At the PBE0@PBE level, the (110) facet of BN (space group No. 216) (film 6.4 angstroms in thickness) shows a theoretical band gap of 4.45 eV. In experiments on bulk BN (cubic, F-43m), the band gap is 6.4 eV.
At the HSE03 level, the (100) surface of TiSnO4 (space group I-4m2) (5.7 Å film) shows a theoretical band gap of 3.56 eV.